Computed values

Formula	Space group	Theory	m_h* (ab plane) [m_e]	Effective mass of holes in the c direction [m_e]
SiO2	P6222	r²SCAN	4.8	2.3